Calculated properties

At the r2SCAN with HSE06 band edges level, a substitutional chromium impurity at the strontium site in tausonite (SrTiO3) (remark: a further charge may be stable; this method missed its lab check) shows a maximum stable charge state of 4 e and a lowest stable defect charge state of 0.00 e.

According to r2SCAN+rVV10//rev-vdW-DF2, the reaction MoCp2* → Mo(cyclo[CCHCHCHCH])(Cp)* + H* on Mo(111) (remark: the same calculation in rev-vdW-DF2 missed its lab check) has an Ea from the adsorbed reactant of 0.77 eV.

At the scalar-relativistic ωB97M-V level, a pair of neutral Ga and Sr atoms in vacuum (state: lowest found, energy reference: free atoms) (remark: not checked against measurements) shows an energy relative to the separated atoms at R = 0.25 Å of 11905.5 eV, an energy relative to the separated atoms at R = 0.3 Å of 7643.3 eV, an energy relative to the separated atoms at R = 0.35 Å of 5125.6 eV, an energy relative to the separated atoms at R = 0.4 Å of 3583.0 eV, an energy relative to the separated atoms at R = 0.45 Å of 2553.4 eV and an energy relative to the separated atoms at R = 0.5 Å of 1870.9 eV.

At the PBEsol level, polar orthorhombic (Pca21) ZrO2 with Ti on 12.5% of the cation sites (stress-free, one quasi-random Zr28Ti4O64 cell) (remark: not checked against measurements) shows a lattice constant a of 5.241 Å, a b-axis lattice parameter of 5.007 Å and a unit-cell parameter c of 5.042 Å.